DFT results

TiFeSi [P-62m], vanadium substitutional on titanium, on 1 of 9 sublattice sites; r2SCAN; D(E) averaged from about 0.4 eV below to about 0.4 eV above EF 0.573 states/eV per atom; spin polarization ratio near the Fermi energy 12.02 %; total spin moment per cell 9.44 Bohr magnetons; maximum site-projected spin moment 1.485 Bohr magnetons
Cr2Hf2WC5 [R-3m], V substituting for W, 1 in 4; PBEsol; D(E) averaged from about 0.4 eV below to about 0.4 eV above EF 0.463 states/eV per atom; spin polarization ratio near the Fermi energy 17.76 %; total spin moment per cell 4.022 Bohr magnetons; maximum site-projected spin moment 1.293 Bohr magnetons
V3Mo4 [R-3], v_{V}×, calculated in a cell of 28 atoms; HSE06; D(E) averaged from about 0.4 eV below to about 0.4 eV above EF 0.641 states/eV per atom
Ga7Al3 [P-1], Ge_{Ga} (site 4 of 4), on 1 of 28 sublattice sites; PBEsol (remark: doubtful: the cells may differ in a second way, such as a distortion that only some of them made, so their differences needn't come from the stated change); D(E) averaged from about 0.4 eV below to about 0.4 eV above EF 0.368 states/eV per atom
Ti9FeAu17 [I4mm]; r2SCAN; D(E) averaged from about 0.4 eV below to about 0.4 eV above EF 0.513 states/eV per atom
ScCoBN [P4/nmm], O_{i}×, calculated in a cell of 32 atoms; r2SCAN; D(E) averaged from about 0.4 eV below to about 0.4 eV above EF 0.303 states/eV per atom
Ni2Se3 [R-3]; PBEsol; D(E) averaged from about 0.4 eV below to about 0.4 eV above EF 0.580 states/eV per atom
Ca2Pd3Sb4 [I4/mmm]; TASK; D(E) averaged from about 0.4 eV below to about 0.4 eV above EF 0.345 states/eV per atom
Sn4S5SeTe2 [Pm], O_{S} (site 3 of 5), on 1 of 10 sublattice sites; rVV10; D(E) averaged from about 0.4 eV below to about 0.4 eV above EF 0.365 states/eV per atom
Sr2Ag3GaAl4 [P-4m2]; SG4; D(E) averaged from about 0.4 eV below to about 0.4 eV above EF 0.465 states/eV per atom
Ni2AuCuPb4 [P2/m]; r2SCAN; D(E) averaged from about 0.4 eV below to about 0.4 eV above EF 0.523 states/eV per atom
Ti2Ni4CdGa [P4/mmm]; r2SCAN+SOC; D(E) averaged from about 0.4 eV below to about 0.4 eV above EF 0.932 states/eV per atom
Mn2Fe9Co5 [P4/mmm]; BEEF-vdW; D(E) averaged from about 0.4 eV below to about 0.4 eV above EF 0.815 states/eV per atom; spin polarization ratio near the Fermi energy 6.72 %; maximum site-projected spin moment 2.533 Bohr magnetons
Pd2CuAs [Fm-3m], Pd_{As}×, calculated in a cell of 32 atoms; WC; D(E) averaged from about 0.4 eV below to about 0.4 eV above EF 0.510 states/eV per atom
Au2Ag [I41/amd], V_{Au}× (next to 4 Ag and 8 Au), calculated in a cell of 24 atoms; HSE06; D(E) averaged from about 0.4 eV below to about 0.4 eV above EF 0.261 states/eV per atom
CuGaSn2O6 [R3]; PBEsol; D(E) averaged from about 0.4 eV below to about 0.4 eV above EF 0.599 states/eV per atom